Computed values

Q: What does GGA-PBE give for Nb₆BiSb (space group Pm3̄, no. 200) (ε_biax = -1.5% in the (001) plane) (remark: doubtful)?
A: The density of states within about 0.2 eV of the Fermi level is 0.422 states/eV per atom.

Task: estimate the GGA-PBE result for ScSbGe₂Te₂ (space group P4mm, no. 99) ((001) plane strained biaxially by +1%, remaining dimensions unchanged) (remark: doubtful).
Answer: density of states within about 0.2 eV of the Fermi level 0.502 states/eV per atom

Q: What does GGA-PBEsol give for WMoSi₄ (space group P4/mmm, no. 123)?
A: The density of states within about 0.2 eV of the Fermi level is 0.086 states/eV per atom.

Q: What does GGA-PBE give for TiWIr2 (space group P4/mmm)?
A: The density of states within about 0.2 eV of the Fermi level is 0.841 states/eV per atom and the mean Fermi velocity is 4.462 10⁵ m/s.

Q: What does GFN1-xTB (tight binding) give for Ge₅SiC₂ (space group R3m, no. 160) (ε_biax = +2% in the (0001) plane)?
A: The density of states within about 0.2 eV of the Fermi level is 0.091 states/eV per atom, the energy relative to the unstrained cell is 7.831 meV/atom and the mean in-plane stress, positive in tension is 3.352 GPa.

Task: estimate the LDA result for Fe₄Co₃Pt (space group Cmmm, no. 65).
Answer: density of states within about 0.2 eV of the Fermi level 1.110 states/eV per atom, spin polarisation near the Fermi level -71.71 % and largest spin moment on one atom 2.769 μB

Q: What does GGA-PBE give for Ga₃As₂Sb (space group P3m1, no. 156) (fixed In₃As₂Sb cell) (remark: doubtful)?
A: The density of states within about 0.2 eV of the Fermi level is 0.089 states/eV per atom.

Task: estimate the GGA-PBE result for hcp Rh (space group P63/mmc) (+2.4% uniaxial strain along [11-20]).
Answer: density of states within about 0.2 eV of the Fermi level 1.786 states/eV per atom, energy relative to the unstrained cell 7.352 meV/atom and uniaxial stress, positive in tension 6.907 GPa

Task: estimate the r2SCAN+rVV10 result for Pt₃PdGe₂Si₂ (space group Pm, no. 6).
Answer: density of states within about 0.2 eV of the Fermi level 0.236 states/eV per atom

Task: estimate the GGA-PBE result for PtPd₂NiSi₄ (space group Pm, no. 6).
Answer: density of states within about 0.2 eV of the Fermi level 0.277 states/eV per atom

Task: estimate the GGA-PBEsol result for CaAgNiP₂ (space group I4̄m2, no. 119) (fixed BaAgNiP₂ cell).
Answer: density of states within about 0.2 eV of the Fermi level 0.529 states/eV per atom

Q: What does MS2 give for antiperovskite Ti₃InC (space group Pm3̄m, no. 221)?
A: The density of states within about 0.2 eV of the Fermi level is 0.633 states/eV per atom.

Task: estimate the GGA-PBE result for Co₂NiSi₆ (space group I4/mmm, no. 139) ((001) plane strained biaxially by +2.4%, remaining dimensions unchanged).
Answer: density of states within about 0.2 eV of the Fermi level 0.280 states/eV per atom, energy relative to the unstrained cell 16.45 meV/atom and mean in-plane stress, positive in tension 7.789 GPa

Task: estimate the r²SCAN result for HfW₂TiSi₄ (space group Pm, no. 6).
Answer: density of states within about 0.2 eV of the Fermi level 0.284 states/eV per atom

Q: What does r2SCAN+rVV10 give for Cr₂OTeBr₂ (space group Pmm2, no. 25)?
A: The density of states within about 0.2 eV of the Fermi level is 0.437 states/eV per atom, the spin polarisation near the Fermi level is 90.37 % and the largest spin moment on one atom is 3.759 μB.

Task: estimate the GGA-PBEsol result for MnP-type nickel monosilicide (space group Pnma, no. 62) ((001) plane strained biaxially by -1.5%, remaining dimensions unchanged).
Answer: density of states within about 0.2 eV of the Fermi level 0.242 states/eV per atom, energy relative to the unstrained cell 8.019 meV/atom and mean in-plane stress, positive in tension -7.331 GPa